The substitutional Co-F pair (both on Cu sites) in copper [Fm-3m, No. 225] (108-site supercell, 2.09 Å apart, on lattice sites 2.53 Å apart, sharing 4 host neighbours) was studied in r2SCAN meta-GGA (remark: a lower filling of the d orbitals may be missing), where its Co site moment, m(Co) equals 1.87 μB and its F site moment, m(F) equals 0.01 μB.

a 6-atom Re cluster on Ag(111) (lowest form found, unreacted with the surface) was studied in RPBE (remark: the same calculation in r2SCAN+rVV10 missed its lab check; rests on an intact structure that is metastable against reacting with the surface), where its ΔE for detaching one adatom to infinite separation on the surface equals 4.78 eV.

Within r²SCAN+rVV10, a vertically stacked bilayer of HfSSe over SnS2 (HfSSe ordered S-Hf-Se from below) in AbC BcA stacking (sites lettered from the bottom, anions in capitals, strained to a common lattice) (remark: not checked against measurements) is found to have a valence band maximum at the Γ point with respect to the top-surface vacuum level of -6.110 eV, a share of the VBM partial charge density in layer 1 from the bottom of 0.00 %, a share of the VBM partial charge density in layer 2 from the bottom of 100 %, a CBM at M vs. vacuum (top surface) of -5.263 eV, a layer-resolved CBM weight (layer 1, numbered bottom to top) of 76 % and a layer-resolved CBM weight (layer 2, numbered bottom to top) of 24 %.

Within LC-ωPBE, a Si dangling bond (backed by two Si and one O) near the interface of Al-doped HfO2/SiO2 on Si(001) (0.4 Å into the Si from interface 4, the lower (001) face of Si against SiO2, total charge 0, reaction: Si• + H2 → Si-H + H) (remark: one path at one site in one model; an end point may not be fully relaxed; the same calculation in HSE06 missed its lab check) is found to have a ΔE(∞), reactants and products each at infinite separation of 0.78 eV.

Within r²SCAN+rVV10, the etch step (*Si)2(*SiI)SiI + NH3(g) → (*Si)2(*SiI)Si(NH2) + HI(g) (NH3 replacing I) on Si(100)(2×1) with two I atoms per dimer (one on each Si) (1.18 nm² cell) (remark: includes the strain of a crowded layer) is found to have an interatomic distance between the newly bonded Si and N atoms in the product of 1.71 Å.

Within DFT-LDA, polar orthorhombic (Pca21) HfO2 with Y on 3.12% of the cation sites and P on 3.12% of the cation sites (stress-free, one quasi-random Hf30YPO64 cell, single domain, axis 1 the long one and 3 along the polarization as counted from fluorite) (remark: not checked against measurements) is found to have an elastic modulus C11 of 383 GPa, an elastic modulus C22 of 381 GPa, an elastic modulus C33 of 374 GPa, an elastic modulus C23 of 140 GPa, an elastic modulus C13 of 129 GPa and an elastic modulus C12 of 154 GPa.

Ge on the Si site adjacent to F on the C site in 4H-silicon carbide (4H polytype, charge 0, spin 1/2, on the hexagonal site of Si and the quasi-cubic site of C, about C1 symmetry, nucleus: C with 4 Si at 1.87 to 1.90 Å, 4.41 Å from the atom with the most spin) was studied in PBEsol on HSE06 geometries, where its carbon-13 contact hyperfine coupling equals 33.4 MHz, its dipolar part of the ¹³C hyperfine interaction, (A∥ − A_iso)/2 equals 1.38 MHz and its Voronoi spin population of the atom equals 0.018 electrons.

a ferroelectric o-phase (Pca21) Hf0.5Zr0.5O2 (001) layer between two grounded W (110) contacts (8 cation planes thick, ordered alloy, bcc W strained to fit the film, abrupt single-domain model, polarization counted from cubic fluorite, with Nb in place of the metal of the electrode's first plane at its top interface, polarized away from the top interface, at the interface that the polarization points away from) was studied in r²SCAN+rVV10 (remark: not checked against measurements), where its number of contacts from film Hf to electrode Nb, normalized by interface area equals 12.6 per nm², its d_min(Hf_film–Nb_electrode) equals 3.12 Å and its average Hf–Nb contact length (Hf in the film, Nb in the electrode) equals 3.44 Å.